Mg6 supported on trimethylsilylated α-cristobalite SiO2(101) with OSiMe3 and OH surface densities of 2.4 and 2.4 nm⁻², respectively, lowest-lying isomer found, unreacted with the support by PBEsol (remark: the same calculation in r2SCAN+rVV10 missed its lab check; an atom lies within the surface; may include a change of the surface itself; includes the cost of raising sunken adatoms to the surface; rests on an intact structure that is metastable against reacting with the surface) => binding energy per atom against isolated adatoms (positive if bound) 0.46 eV, energy to detach one atom as an isolated adatom 0.74 eV
Mg3CdTe4 (P-43m), interstitial Pd, an ordered alloy by r2SCAN+rVV10 => distance from the Pd atom to its nearest neighbour, Te (charge +1) 2.69 Å, distance from the Pd atom to its nearest neighbour, Te (charge 0) 2.76 Å
non-crystalline Ga2O3, O atom (of those within 4 Å) whose 1s level changes most at an O vacancy holding one H (charge +1) by HSE06 on r2SCAN geometries (remark: such values missed their lab check; a learned potential made the glass; some sites include a lasting rearrangement of the glass) => size of the quadrupole coupling C_Q of ¹⁷O (mean over 24 sites) 5.83 MHz, size of the quadrupole coupling C_Q of ¹⁷O (lowest of 24 sites) 2.66 MHz, size of the quadrupole coupling C_Q of ¹⁷O (highest of 24 sites) 7.54 MHz, scatter (1σ) of the size of the quadrupole coupling C_Q of ¹⁷O (over 24 sites) 1.08 MHz
zinc-blende SiGe (F-43m), Sb on Si's site next to interstitial O, an ordered alloy, charge -1, Cs symmetry by r2SCAN => mean distance from O to 2 Si neighbours (for the defect's O, 64-site cell, one k-point) 1.748 Å, net spin moment 0 μB
Si(110) with a full top-site H termination (one H per top Si atom) after adsorbing 4.8 HCl per nm², reaction HCl(g) → HCl(surface, split or whole), 1.25 nm² surface cell by rev-vdW-DF2//r2SCAN+rVV10 (remark: r2SCAN+rVV10 missed its lab check on metals; a rebuilt layer, which a real surface needn't reach) => mean reaction energy (from 3.2 per nm² up to this coverage) -0.71 eV
amorphous indium-zinc oxide (5:1 In:Zn), O atom (bonded to 3 In and 1 Zn; 3.29 Å from the defect) at an O vacancy (charge +2; the missing O was bonded to 4 In; nearest metals In at 2.3 Å, In at 2.7 Å, In at 2.7 Å, In at 2.8 Å and In at 3.4 Å) by r2SCAN (remark: not checked against measurements; a learned potential made the glass; without the cell's charged background, about 0.2 eV higher per unit of positive charge; with the core hole its sign may differ) => initial-state O 1s binding-energy shift (relative to its element's mean in the defect-free film) 0.32 eV, initial-state O 1s binding-energy shift (relative to the same atom without the defect) 0.17 eV
HfCl4 + HN(CH3)2 → Hf(N(CH3)2)Cl3 + HCl (protonolysis, gas phase) by PBE0-D3(BJ)//ωB97X-D3(BJ) (remark: the same calculation in ωB97M-V missed its lab check on transition metals' reaction enthalpies) => reaction enthalpy at 298 K 63.0 kJ/mol
Sn-O bond cleavage of the Sn(OH)3-OIn(OH)2(H2O) cluster for an oxide of In, Ga, Zn or Sn such as IGZO or ITO, by HCl in aqueous solution, 3 more waters included explicitly, 1 mol dm⁻³ etchant with its components already associated, metal first takes up the new ligand by ωB97M-V/SMD//B3LYP-D4 (remark: this method missed its lab check; includes the metal's uptake of water; the metal may hold too few waters; forms with a further bridge, which can be much lower, were left out) => Gibbs energy of the second transition state relative to the separated reactants (Sn-O breaks, 25 °C) -100.7 kJ/mol, Gibbs energy of the product complex relative to the separated reactants (25 °C) -113.4 kJ/mol
MgO(100) (clean surface), W atom (in F5W; bonded to 5 F, and to 2 O of the surface) of the adsorbed product of the step WF6 → WF5* + F*, at a coverage of 0.71/nm² by r2SCAN on r2SCAN+rVV10 geometries (remark: the product may have lower forms; less sure, as electrons probably drifted into a level that the hole pulls down) => Bader charge of W (with the core hole, counting its charge) 3.07 e, adsorbate's gain of Bader electrons with the core hole (which overstates the charge transfer) 0.59
adsorbate-free cubic-phase TaN(100) with structural distortion, Cl atom (bonded to Mo, and to Ta of the surface; Cl-Mo 2.42 Å, Cl-surface Ta 2.40 Å) of intact adsorbed MoOCl4, at a coverage of 0.65/nm² by RPBE ΔSCF on r2SCAN+rVV10 geometries (remark: not checked against measurements; the thin slab distorts; the surface is metastable, as it has a lower form; partly dissociated, with a bond stretched by over 18%; the slab is probably too thin, so it may be 0.4 eV off; at best metastable, as a reacted form is lower) => core-level Cl 2p3/2 binding-energy shift (relative to Cl bonded to Mo in gaseous MoOCl4, after adding the adsorbate-free surface's work function) -3.14 eV
In0.5Ga0.5As(110) (clean surface), surface Ga atom (bonded to 3 As, and to O of the adsorbate; 0.6 Å below the adsorbate-free surface's top heavy atom) beside intact adsorbed HCOOH, at a coverage of 0.69/nm² by HSE06 ΔSCF on r2SCAN+rVV10 geometries (remark: its lab check passed, but had no case like this; the alloy is an ordered stand-in) => core-level Ga 2p3/2 binding-energy shift (relative to the substrate's own line) 0.16 eV
antipolar orthorhombic (Pbca) HfO2 with Sc on 6.25% of the cation sites and compensating vacancies on 1.56% of the O sites, clamped to the polar phase's (001) plane at 0% biaxial strain, in its own lowest orientation, one quasi-random Hf30Sc2O63 cell by PBEsol (remark: not checked against measurements) => shortest edge of the pseudocubic cell 5.017 Å, middle edge of the pseudocubic cell 5.045 Å, longest edge of the pseudocubic cell 5.221 Å
beryllium and titanium co-doped GaN, hexagonal BN-like polymorph with planarity enforced, 8.33% and 8.33% of cation sites respectively, zero external stress, random alloy modelled by one Ga40Be4Ti4N48 SQS by PBEsol (remark: not checked against measurements) => energy relative to the wurtzite phase 352.8 meV per formula unit
an antiparallel bilayer of CdI2-type ZnBr2 on SnS2 in AbC BaC stacking, sites lettered from the bottom, anions in capitals, strained to a common lattice by LDA (remark: not checked against measurements) => energy relative to AbC AcB stacking 1.90 meV per unit cell, interlayer spacing between the facing atomic planes 3.019 Å, electrostatic potential step (vacuum above minus below) 142.3 mV, interlayer shear mode of rigid layers 16.5 cm-1, interlayer breathing mode of rigid layers 30.8 cm-1
w-Al0.67Sc0.33N(0001) capacitor (Pt(111) electrodes, shorted, V = 0), 8 cation planes thick, ordered alloy with zigzag chains of the rarer cation, fcc Pt strained to fit the film, abrupt single-domain model, polarized from bottom to top, with one added N atom in the layer of cation plane 2 from the bottom, one per 55 Å², neutral cell by r2SCAN+rVV10 (remark: not checked against measurements) => formation energy of the added N (relative to N2 at 0 K, uncorrected) 2.71 eV, number of electrons that the defect gives the bottom electrode's own atoms (Bader) -0.04, number of electrons that the defect gives the top electrode's own atoms (Bader) -0.03, Bader charge of the added N -1.30 e
C-type yttrium sesquioxide, Ni-on-Y substitution, Y sublattice position coordinated by 6 O atoms, mean separation 2.28 Å, total spin magnetization 2 μB (charge state -1), 1 μB (charge state -2), metastable state of the -2 defect by HISS => mass-weighted displacement ΔQ between the charge states (-1/-2) 8.12 amu^½ Å, largest displacement of an atom between the charge states (-1/-2) 0.95 Å
reconstructed bare β-Si3N4(0001), one impact of a neutral 35 eV Ar atom, impact along the surface normal, aimed at 0.1 Å from the centre of the broadest gap between the top-lying atoms, b = 0.24 Å relative to N 1.7 Å below the top and b = 1.54 Å relative to Si 1.9 Å below the top, slab at 0 K, depths from the host's highest atom, sign negative above it by r2SCAN molecular dynamics (remark: one trajectory, not a mean) => distance from the projectile to its nearest atom (at 48.2 fs) 2.31 Å, distance from the projectile to its nearest atom (at 90 fs) 2.81 Å, distance from the projectile to its nearest atom (at 162.4 fs) 2.69 Å, distance from the projectile to its nearest atom (at 184.4 fs) 2.46 Å, distance from the projectile to its nearest atom (at 200.2 fs) 2.76 Å, distance from the projectile to its nearest atom (at 229.6 fs) 3.69 Å
4H-SiC (P63mc), Ga on Si's site next to O on C's site, 4H polytype, charge 0, spin 1/2, on the hexagonal site of Si and the quasi-cubic site of C, about C1 symmetry, nucleus: Si with 4 C at 1.88 to 1.90 Å, 2.88 Å from the atom with the most spin by r2SCAN on HSE06 geometries (remark: the isotropic part lacks core polarization) => isotropic ²⁹Si hyperfine coupling a -54.2 MHz, axial ²⁹Si hyperfine coupling b (A∥ = a + 2b) -2.21 MHz
a single Pd adatom on bare TiN(111), ending in Ti by r2SCAN+rVV10 (remark: this method missed its lab check on barriers; the program warned about an electronic state; the slab's magnetism may be an artefact) => hopping diffusion barrier in the easiest direction 0.135 eV
one Ca atom on free-standing monolayer GaS with one S vacancy in the upper face, where it lands from above by r2SCAN+rVV10 (remark: this method missed its lab check) => height above the sheet's mid-plane 3.53 Å
thermal ALD of HfSi from the hafnium precursor Hf(N(CH3)2)4 and the co-reactant SiH2Cl2 on Si-terminated HfSi(210) (axes b < c < a), doses: 10 Pa for 2 s then 100 Pa for 10 s, with 5 s purges by a mean-field microkinetic model on optB88-vdW//rev-vdW-DF2 (worse than guessing on published processes) (remark: this model missed its lab check; growth from the precursor alone may be false; the model has no sink for the precursor's carbon, so any that stays limits growth; saturation is unsure, as dense layers rebuild the surface; no growth of HfSi, with solid C favoured; that may be false, as this functional puts deposition too far uphill) => net Hf growth per cycle (100 °C) 0.00 atoms/nm², net Si growth per cycle (100 °C) 0.00 atoms/nm², net Hf growth per cycle (200 °C) 0.00 atoms/nm², net Si growth per cycle (200 °C) 0.0086 atoms/nm²
RuAl(110) (clean surface), F atom (bonded to Ta, and to Ru of the surface; one of 2 alike) of intact adsorbed TaF5, at a coverage of 1.00/nm² by RPBE ΔSCF on r2SCAN+rVV10 geometries (remark: not checked against measurements) => core-level F 1s binding-energy shift (relative to F bonded to Ta in gaseous TaF5, a mean over 5 such atoms, after adding the adsorbate-free surface's work function) -4.00 eV
monoclinic HfO2 (P21/c), Sn on Hf's site next to interstitial N, charge 0, spin 1/2, about C1 symmetry, nucleus: Sn with 5 O at 2.02 to 2.14 Å and 1 N at 2.09 Å, part of the defect, 2.09 Å from the atom with the most spin by r2SCAN on HSE06 geometries (remark: the isotropic part lacks core polarization) => isotropic ¹¹⁹Sn hyperfine coupling a 269 MHz, axial ¹¹⁹Sn hyperfine coupling b (A∥ = a + 2b) 6.22 MHz
NiSi (Pnma), randomly placed Co atoms on Ni sites, 3.1 per 100 lattice sites, or 6% of the Ni sites by PBEsol => shortest distance from Co to the nearest Co 2.66 Å, shortest distance from Co to the nearest Ni 2.64 Å, shortest distance from Co to the nearest Si 2.24 Å, shortest distance from Ni to the nearest Ni 2.63 Å, shortest distance from Ni to the nearest Si 2.25 Å, shortest distance from Si to the nearest Si 2.56 Å
α-Ga2O3 (R-3c) with Ti on 1.56% of the Ga sites (6.5×10²⁰ cm⁻³), periodic array of neutral dopants, at the undoped r2SCAN lattice, site symmetry 1, no spin-orbit coupling by r2SCAN (remark: not checked against measurements; another form is close in energy, and other methods may prefer it; dopant states pin the Fermi level, so the carrier count is an estimate) => share of the conduction band edge on Ti 0.2 %, spin splitting of the conduction band edge (minority minus majority) 0.003 eV
clean (110) surface of tantalum, C atom (in C4F2; bonded to 2 C, and to 3 Ta of the surface) of reacted hexafluorobutadiene (split into 4 × F (on Ta) and C4F2 (on Ta)), at a coverage of 0.81/nm² by r2SCAN+rVV10 (remark: other products may be lower) => shortest bond length C-C 1.42 Å, longest bond length C-C 1.44 Å, shortest bond length C-Ta (to the surface) 2.21 Å, longest bond length C-Ta (to the surface) 2.31 Å, height above the adsorbate-free surface's top heavy atom 1.5 Å
freestanding (100)-oriented rutile SnO2 (P42/mnm) film 6 cation layers thick, each face: 2 O sites substituted by 2 F per site, 2×1 cell, 30 Å² by LDA on r2SCAN+rVV10 geometries (remark: not checked against measurements) => surface energy (mean of both faces, relative to the crystal and free HF and H2O at 0 K) -0.2 J/m², energy relative to the bulk rutile (P42/mnm) phase and free HF and H2O at 0 K -76.5 meV per cation, energy change from the bare film (per O replaced by 2 F, taking up HF and giving off H2O, negative if favorable) -1.687 eV, magnitude of the difference between its faces' vacuum levels 0.00 eV
amorphous indium-gallium oxide (2:1 In:Ga), mean spectrum of 8 random O atoms, defect-free quenched configuration #1, spectral broadening 1 eV, measured ZnO peak used as the energy calibration standard by LAK with a full core hole on r2SCAN geometries (remark: not checked against measurements; a learned potential made the glass) => peak cross-section of the O K-edge absorption (1st of 3 peaks) 0.89 Mb, peak cross-section of the O K-edge absorption (2nd of 3 peaks) 0.81 Mb, peak cross-section of the O K-edge absorption (3rd of 3 peaks) 0.36 Mb
reaction Hf(HN(CH3)2)(N(CH3)2)(NH2)* → Hf(N(CH3)2)(NH2)* + HN(CH3)2* on Hf/N-terminated HfN(100) by RPBE//rev-vdW-DF2 (remark: the barrier may be too low, as DFT didn't follow the whole path) => activation barrier from the adsorbed reactant 0.55 eV
monoclinic (P21/c) Hf0.5Zr0.5O2 with Al on 12.5% of the cation sites and compensating vacancies on 3.12% of the O sites, clamped to the polar phase's (111) plane at 0% biaxial strain, in its own lowest orientation, one quasi-random Hf14Zr14Al4O62 cell by HSE06 on r2SCAN+rVV10 geometries (remark: not checked against measurements; the polar phase is strongly distorted; a more distorted form of the stress-free polar phase is lower; the monoclinic phase is strongly distorted) => highest filled level relative to the polar Pca21 film's (aligned at the anions) 0.11 eV, lowest empty level relative to the polar Pca21 film's (aligned at the anions) 0.36 eV
C (carbon) (Fd-3m, No. 227), substitutional Mg atom, spin state with total moment 1 μB for defect charge -1 and 0 μB for defect charge -2 by r2SCAN (remark: such energies were too low in their lab check) => vertical emission energy if radiative (electron capture at charge -1) 1.80 eV, vertical photoionization energy (hole release from charge -1) 2.56 eV
a Si vacancy near the interface of HfO2/SiO2 on Si(110), 0.8 Å into the Si from interface 1, the upper (110) face of Si against SiO2, at a site bonded to 1 O + 3 Si by r2SCAN (remark: one site in one model; shallow levels aren't counted; includes a wider rearrangement of the stack) => stable charge across the gap of Si 0.00 e